Calculated properties

Task: estimate the phonons alone in PBEsol, at 300 K result for orthorhombic Ca2Ni2Rh [Immm, orthorhombic].
Answer: electron mean free path at 300 K 17.4 nm